SiH₃SiH₂SiH₂/NiSi(111) with mixed Ni/Si termination / rev-vdW-DF2 / shortest Si_ads–Si_surf distance 2.32 Å / shortest adsorbate-to-substrate Si–Ni bond distance 2.55 Å / shortest adsorbate-to-substrate H–Ni bond distance 1.71 Å / max. Si-H bond length (adsorbate) 1.60 Å / d_max(Si-Si) within the adsorbate 2.36 Å
surface-bound SiHCH₃ on PtSi (011) in the b < a < c axis setting, Si-terminated / rev-vdW-DF2 / shortest Si_ads–Si_surf distance 2.31 Å / shortest adsorbate-to-substrate Si–Pt bond distance 2.48 Å / intra-adsorbate C–H bond length 1.10 Å / intra-adsorbate C–Si bond length 1.87 Å / intra-adsorbate Si–H bond length 1.50 Å
SiH₂/TiSi(210) (Si termination, lattice parameters b < c < a) / rev-vdW-DF2 / shortest Si_ads–Si_surf distance 2.36 Å / shortest adsorbate-to-substrate Si–Ti bond distance 2.51 Å / shortest adsorbate-to-substrate H–Ti bond distance 1.93 Å / max. Si-H bond length (adsorbate) 1.61 Å
SiCl₂I adsorbate on the Si termination of hexagonal MoSi₂(10-11) / rev-vdW-DF2 (remark: the surface itself rearranges; some starts fell apart, so it may be short-lived) / shortest Si_ads–Si_surf distance 2.35 Å / shortest adsorbate-to-substrate I–Si bond distance 2.90 Å / shortest adsorbate-to-substrate I–Mo bond distance 2.92 Å / intra-adsorbate Cl–Si bond length 2.07 Å / intra-adsorbate Si–I bond length 2.67 Å
SiH3SiH2 adsorbed on Si-terminated CoSi2(111) precovered with 6.3 CH2CHCH2 per nm², 1.12 nm² cell / rev-vdW-DF2 (remark: the surface itself rearranges; the layer rearranges into a higher form than its reference, and a lower one may exist; the search may have missed a lower arrangement of the layer) / shortest Si_ads–Si_surf distance 2.46 Å / max. Si-H bond length (adsorbate) 1.50 Å / r(Si–Si) within the adsorbate 2.36 Å
atomic Si adsorbed on Si-terminated NbSi2(10-12) / rev-vdW-DF2 / shortest Si_ads–Si_surf distance 2.33 Å / shortest adsorbate-to-substrate Si–Nb bond distance 2.86 Å
SiH₃ adsorbed on Si(100)-(2×1) with one OH and one H per dimer, all OH on the same side of the row, coverage 0.85 × 10¹⁴ cm⁻², molecular state / r2SCAN+rVV10 (remark: at best metastable, as a reacted form is lower in r2SCAN+rVV10; a bond of the surface opens) / d(Si_ads–Si_surf), shortest 2.35 Å / largest adsorption-induced change in Si-H bond length 0.011 Å
cyclo[C(CH₂CH₃)(SiI₂)CHCHCHCH]* on Si-terminated NiSi₂(111) / rev-vdW-DF2 / shortest Si_ads–Si_surf distance 2.31 Å / shortest adsorbate-to-substrate C–Si bond distance 2.01 Å / d_max(C-C) within the adsorbate 1.60 Å / intra-adsorbate C–Si bond length 1.92 Å / max. Si-I bond length (adsorbate) 2.52 Å
cyclo[CH(Si)CHCHCHCH] adsorbate on the Si-terminated (112) facet of tetragonal WSi₂ / rev-vdW-DF2 (remark: some starts fell apart, so it may be short-lived) / shortest Si_ads–Si_surf distance 2.31 Å / shortest adsorbate-to-substrate Si–W bond distance 2.50 Å / shortest adsorbate-to-substrate C–Si bond distance 1.93 Å / intra-adsorbate Si–C bond length 1.98 Å / d_max(C-C) within the adsorbate 1.56 Å
adsorbed SiCl₂ on the Si-terminated (111) surface of C54-phase TiSi₂ at a preadsorbed Si coverage of 8.8 atoms nm⁻², lateral cell area: 1.36 nm² / rev-vdW-DF2 / shortest Si_ads–Si_surf distance 2.31 Å / intra-adsorbate Cl–Si bond length 2.07 Å